Al2PAs [R3m] by HSE => formation energy -0.68 eV per atom
XeF3 [P21/c] by DD-RSH-CAM => calculated band gap 8.02 eV
Co2AgRu4 [Imm2] by GGA-PBEsol (remark: doubtful) => magnetic moment 0.24 μB per atom
scandium chromium hafnium nitride Sc3CrHf3N8 [R-3m] by MVS => density of states within about 0.4 eV of the Fermi level 0.234 states/eV per atom, spin polarisation near the Fermi level 69.85 %, largest spin moment on one atom 2.551 μB
Al3PBi2 [P4/mmm] by r²SCAN => formation energy 0.29 eV per atom
Pt-Ni-Bi compound Pt6NiBi [P4/mmm] by HSE => calculated band gap 0.00 eV
Ni-Pt-Cu compound NiPt2Cu4 [R3m] by EAM (force field) => elastic constant C44 41.14 GPa, Poisson's ratio (Hill average) 0.372, longitudinal speed of sound in a polycrystal 3.991 km/s, transverse speed of sound in a polycrystal 1.804 km/s, elastic Debye temperature 259.4 K
B7NP3As3 [R3m] by HSE => calculated band gap 0.75 eV